{"formula": "clean Si(001)-2×1", "case": "band of the wag of SiH2 bonded to C and Si (mixed with the umbrella of SiH3 bonded to Si; one mode per cell) at the reacting site after the step Si2H6(g) → Si2H5* + H* (at the two atoms of one dimer (bare Si and bare C)), 2.4 nm² cell", "xc": "r²SCAN+rVV10", "remark": "the product may have lower forms", "ω_harm [cm^-1]": 744}